Simulation summary

r2SCAN meta-GGA gives Ba₀.₈Sc₀.₂O₁.₁ deposited on 4H-SiC (remark: a learned potential made the glass) a density ρ of the insulating film of 4.83 g/cm³ and an ε_inf (insulator) of 3.54.